r2SCANh predicts that Ca7MgSi8Te8O48 in P312, no. 149 has a density of 4.63 g/cm³ and an energy above competing phases of 21 meV/atom.
r2SCAN+rVV10 predicts that La2ScSi2 in P4/mbm, no. 127 has a density of 4.96 g/cm³, an energy above competing phases of 9 meV/atom, a cohesive energy of 5.22 eV/atom and a states at Fermi level of 0.60 per eV per atom.
DFT-r2SCAN gives Cu9Ta16O48 in Fmmm, no. 69 a density of 8.24 g/cm³, an energy above competing phases of 4 meV/atom, a cohesive energy of 6.63 eV/atom and a states at Fermi level of 0.20 per eV per atom.
DFT-r2SCAN gives Ni2PdSi4 in R-3m, no. 166 a density of 5.88 g/cm³, an energy above competing phases of 23 meV/atom, a cohesive energy of 5.00 eV/atom and a states at Fermi level of 0.24 per eV per atom.
DFT-r2SCAN gives Mg2PN3 in Cmc21 a density of 3.13 g/cm³, an energy above competing phases of -244 meV/atom and a cohesive energy of 4.66 eV/atom.
DFT-r2SCAN gives inverse Heusler Mn2CoSi in F-43m, no. 216 a density of 7.30 g/cm³, an energy above competing phases of 71 meV/atom, a cohesive energy of 4.28 eV/atom and a states at Fermi level of 0.46 per eV per atom.
r2SCAN+U gives La15Ni8O32 in Cm, no. 8 a density of 6.84 g/cm³, an energy above competing phases of 24 meV/atom and a states at Fermi level of 0.08 per eV per atom.
DFT-r2SCAN predicts that Sc3Ag4Al4 in Immm has a density of 5.38 g/cm³, an energy above competing phases of 108 meV/atom, a cohesive energy of 3.72 eV/atom and a states at Fermi level of 0.68 per eV per atom.
DFT-r2SCAN gives BaCaGa4O8 in Imm2, no. 44 a density of 4.96 g/cm³, an energy above competing phases of -8 meV/atom and a cohesive energy of 5.16 eV/atom.
DFT-r2SCAN gives Ta8Fe in I4/mmm, no. 139 a density of 16.07 g/cm³, an energy above competing phases of 51 meV/atom, a cohesive energy of 7.57 eV/atom and a states at Fermi level of 1.03 per eV per atom.
DFT-r2SCAN predicts that Mg4Hf12N15F in I4/mmm (no spin) has a density of 11.23 g/cm³, a cohesive energy of 6.68 eV/atom and a states at Fermi level of 0.164 per eV per atom.
DFT-HSE06 gives Fe8Ga7BTe8O48 in P3, no. 143 a density of 5.99 g/cm³ and an energy above competing phases of 86 meV/atom.